With r²SCAN+rVV10, we obtain for a free-standing (101) slab of tetragonal (P42/nmc) HfO2 with 5 cation layers (hkl in the 3.6 × 3.6 × 5.2 Å cell setting, 3 NH3/45 Å² adsorbed on each face) (remark: not checked against measurements; it may have no barrier to the lower form; sensitive to the arrangement of H; only metastable) an absolute electrostatic potential energy difference between the vacuum regions on either side of the slab of 0.00 eV and a change in ionization potential relative to the bare film (from the bulk VBM, averaged over both surfaces) of -2.46 eV.
Calculations on a slab model of the monoclinic ZrO2 (111) surface (P21/c, free-standing, 5 cation layers) (3 HCl adsorbed on each surface per 49 Å² cell) with r²SCAN+rVV10 (remark: not checked against measurements; sensitive to the arrangement of H) yield an absolute electrostatic potential energy difference between the vacuum regions on either side of the slab of 0.00 eV and a change in ionization potential relative to the bare film (from the bulk VBM, averaged over both surfaces) of 1.14 eV.
With r²SCAN on r²SCAN+rVV10 geometries, we obtain for a slab model of the monoclinic Hf0.5Zr0.5O2 (010) surface (P21/c, free-standing, 6 cation layers) (alternating Hf/Zr layers, coverage of 2 NH3 per 27 Å² surface cell on each side) (remark: not checked against measurements; sensitive to the arrangement of H) an absolute electrostatic potential energy difference between the vacuum regions on either side of the slab of 0.08 eV.
Calculations on a free-standing (0001) film of 8 cation layers cut from α (corundum, R-3c) Al2O3 (indexed on a 4.8 × 4.8 × 13.0 Å cell, with 1 HCl taken up on each face per 20 Å² cell) with LDA on r²SCAN+rVV10 geometries (remark: not checked against measurements; sensitive to the arrangement of H) yield an absolute electrostatic potential energy difference between the vacuum regions on either side of the slab of 0.00 eV.
Calculations on I41/amd TiO2 (anatase) as a freestanding (100) slab 8 cation layers thick ((2×1) cell, 4 HCl(ads)/72 Å² on each side) with PBEsol on r²SCAN+rVV10 geometries (remark: not checked against measurements; sensitive to the arrangement of H) yield an absolute electrostatic potential energy difference between the vacuum regions on either side of the slab of 0.01 eV.